Computed values

PBEsol on r²SCAN geometries run on low-density a-SiO₂ with one extra Rh atom, q = +1, midgap Fermi level, mean over the most stable site in each supercell (remark: not checked against measurements; the glass is a bond-switching model) finished: solution energy (against bulk Rh) = 4.77 eV, solution energy (against a free Rh atom) = -1.90 eV